the insertion W(CH3)6(g) + SiH2(g) → W(SiH2CH3)(CH3)5(g) was studied in ωB97X-D3(BJ), where its reacting W-C bond length in reactant 1 equals 2.13 Å, its W–C Mayer bond order in the first reactant (reacting bond) equals 1.09 and its Hirshfeld charge of W in the first reactant equals 0.64 e.
Al(CH3)2Cl adsorbed on Al-terminated θ-CuAl2(001) precovered with 1.1 iPr-amd per nm² (1.83 nm² cell, iPr-amd: N,N'-diisopropylacetamidinate) was studied in RPBE//rev-vdW-DF2 (remark: the same calculation in rev-vdW-DF2 missed its lab check on clean surfaces), where its adsorption energy E_ads (negative = bound) equals -0.13 eV.
Within r²SCAN, an arsenic substitutional on nitrogen complexed with a nitrogen vacancy (AsN–VN) in hexagonal GaN (N↑ − N↓ equivalent to 1 μB at q = +2 and 0 μB at q = +1) (remark: one charge is never the lowest (negative U); one charge would lose its carrier to a band; such energies were too low in their lab check) is found to have a vertical luminescence energy for conduction-band electron capture, initial defect charge +2 of 1.75 eV and an optical ionization energy (vertical) for hole detrapping from charge +2 of 0.61 eV.
the reaction [Cd(H3SiO4)(H2O)5]⁺(aq) ⇌ [Cd(H3SiO4)(OH)(H2O)4](aq) + H⁺(aq) (ligand, in any protonation state: silicate) was studied in ωB97M-V/C-PCM//B3LYP-D4 with no outer waters and a literature proton hydration energy (remark: the same calculation in ωB97M-V/SMD missed its lab check), where its acid dissociation exponent at 25 °C equals 9.9.